First-principles data

DFT (r2SCAN) predicts that tetragonal magnesium silver molybdenum selenide (MgAg2MoSe4) [I-4, No. 82] (remark: not the ground state; doubtful) has a mean electron mass of 0.61 m_e. HSE06+D3 predicts that CTe2 [P42/mnm] (remark: doubtful: two programs disagree under rVV10) has a mean electron mass of 0.74 m_e. DFT (PBEsol) predicts that trigonal cesium mercury gallium fluoride (CsHgGaF6) [P312, No. 149] has a mean electron mass of 0.73 m_e. SOGGA gives triclinic C10H22MnN4O16P4 [P-1, No. 2] (2.5 GPa) (remark: doubtful) a mean electron mass of 6.26 m_e.